A vanadium-on-chromium substitution in cubic BaSrCr₂O₆ (barium strontium chromium oxide) (Fm-3m) (1 in every 8 substituted) was studied in DFT-PBEsol, where its net spin moment of the cell equals 1.302 μB and its largest spin moment on one atom equals 1.754 μB.
Cd5ZnSSe5 (Cm) was studied in DFT (LDA) (remark: doubtful: it includes the strain energy of another functional's geometry), where its formation energy equals -0.53 eV/atom.
As measured, undoped MgO (Fm-3m) has a band gap of 7.6 eV. A fluorine-on-oxygen substitution (F_O) in cubic MgO (magnesium oxide) (Fm-3m) (dopant: F, 3.7%) was studied in DFT-PBEsol, where its calculated widest gap near the Fermi level equals 4.289 eV and its calculated gap between filled and empty levels equals 0.000 eV.
hexagonal Ru-Ir compound Ru₅Ir (P-6m2) was studied in DFT-PBEsol, where its lattice constant a equals 2.697 Å and its lattice constant c equals 12.80 Å.
Within DFT-PBEsol, a chlorine-on-sulfur substitution (Cl_S) in a sheet of TiSTe (+3% in-plane biaxial strain, 1 in 12 substituted) is found to have a calculated gap between filled and empty levels of 0.000 eV.
Within DFT-PBEsol, monoclinic Hf-Au-Ag-Al compound Hf₄AuAgAl₆ (C2/m) is found to have a density of states within about 0.4 eV of the Fermi level of 0.651 states/eV per atom.
Within DFT-PBEsol, an oxygen-on-nitrogen substitution (O_N) (site 2 of 4) in monoclinic Hf₅ZrN₆ (hafnium zirconium nitride) (P2/m) (1 in every 12 substituted) is found to have a density of states within about 0.4 eV of the Fermi level of 0.302 states/eV per atom.
tetragonal Ti₂NbN₃ (titanium niobium nitride) (I4/mmm) was studied in DFT (r2SCAN), where its lattice constant a equals 3.047 Å and its lattice constant c equals 12.88 Å.
rhombohedral CoNi₃O₆ (cobalt nickel oxide) (R3) was studied in DFT (r2SCAN) (remark: doubtful: it includes the strain energy of another functional's geometry), where its energy of mixing from Ni2O3 and Co2O3 in the R-3c structure equals -5.727 meV/atom.
Within DFT (r2SCAN), tetragonal Y-Mn-Al compound YMnAl(100) (P4/nmm) (4.2 Å thick film) (remark: doubtful) is found to have a work function of 3.52 eV.
Within DFT-PBE, tetragonal Mg₃ZnO₄ (magnesium zinc oxide) (I4/mmm) is found to have a lattice constant a of 4.268 Å, a lattice constant c of 8.558 Å, a density of 4.311 g/cm³, a mean distance to the nearest neighbour of 2.119 Å and a shortest distance between two atoms of 2.095 Å.
Within r2SCAN+D3(BJ)-ATM, an ultrathin sheet of monoclinic NbSnS₄ (niobium tin sulfide) (P2/m) (1L) is found to have a calculated band gap of 0.00 eV.
Within DFT-PBE, the neutral tin vacancy (V_Sn) in a sheet of SnGeS₄ (supercell of 24 atoms) is found to have a height between the outermost atoms of 3.323 Å, a mean outward shift of the defect site's first shell of neighbours of -0.737 Å and a largest shift of a host atom of 1.005 Å.
A (11-20)-oriented surface of rhombohedral Al₂O₃ (aluminum oxide) (R3m) (7.6 Å thick film) was studied in HSE06@PBE, where its ionization energy equals 8.04 eV.
Within hybrid DFT (HSE06), trigonal ReWS₃Se (P3m1) is found to have a net magnetic moment of 0.15 μB/atom.
orthorhombic Fe₇NiB₄ (iron nickel boride) (Amm2) was studied in DFT (LDA) (remark: doubtful: it includes the strain energy of another functional's geometry), where its formation energy equals -0.35 eV/atom.
NaMo3Se3 (P63/m) was studied in DFT-PBE, where its calculated band gap equals 0.00 eV.
triclinic InGa₃AlBP₆ (P1) was studied in DFT-PBEsol, where its bulk modulus equals 90 GPa.
Hf3ZrO8 (I-42m) was studied in DFT-PBEsol, where its lattice constant a equals 5.049 Å and its lattice constant c equals 10.30 Å.
The (010) surface of Co4SiGe (P21/m) (3.7 Å film) was studied in DFT-PBEsol, where its surface energy equals 2.25 J/m2.
triclinic SnGeSi₈ (P1) was studied in DFT-PBEsol, where its calculated band gap equals 0.44 eV.
Within DFT-PBEsol, an ultrathin sheet of AlB₃N₄ is found to have a mean distance to the nearest neighbour of 1.497 Å, a height between the outermost atoms of 0.000 Å, a lattice constant a of 5.343 Å, a mean distance from B to its 3 nearest neighbours of 1.491 Å and a mean distance from Al to its 3 nearest neighbours of 1.706 Å.
triclinic Cd₅HgSeTe₅ (P1) was studied in DFT-PBEsol, where its volume equals 33.4 Å³/atom.
Within PBE+D3(BJ), an antimony-on-sulfur substitution (Sb_S) (site 1 of 4) in orthorhombic TaMo₃S₈ (tantalum molybdenum sulfide) (Imm2) (dopant: Sb, 12.5%) is found to have a density of states within about 0.4 eV of the Fermi level of 0.433 states/eV per atom.
The (110) surface of B2 RuAl (Pm-3m) (6.3 Å film) was studied in PET-MAD-S 1.6 (machine-learned potential), where its surface energy equals 2.45 J/m2.
Within DFT-PBEsol, the (100) surface of LiYAlSi2 (Imm2) (4.0 Å film) is found to have a density of states within about 0.2 eV of the Fermi level of 0.559 states/eV per atom.
Within DFT-PBEsol, a phosphorus-on-arsenic substitution (P_As) in CuPt-type Ga₂AsSb (1 in every 7 substituted) is found to have a lattice constant a of 4.156 Å, a lattice constant c of 20.39 Å, a mean distance from the doped site to its 4 nearest neighbours of 2.423 Å and a change in volume per atom of -0.883 %.
tetragonal GeC₃ (P-4m2) was studied in PET-OMat-S (machine-learned potential), where its volume equals 8.7 Å³/atom.
An ultrathin sheet of trigonal Pt₂SSeTe₂ (P3m1) (3L) was studied in PBE+D3(BJ), where its cleavage energy equals 0.86 J/m2.
Within DFT (r2SCAN), the neutral bismuth vacancy (V_Bi) (site 2 of 2) in rhombohedral ScBi₂FeO₆ (scandium bismuth iron oxide) (R3) (supercell of 30 atoms) is found to have a net spin moment of the cell of 12 μB and a largest spin moment on one atom of 4.054 μB.
Within DFT-PBE, hexagonal Mn-Bi compound MnBi(10-10) (P6₃/mmc) (14.9 Å thick film) is found to have a surface energy of 0.65 J/m2.
An ultrathin sheet of tetragonal ZrSiTe (P4/nmm) (2L) was studied in r2SCAN+rVV10 (remark: doubtful), where its work function equals 4.88 eV.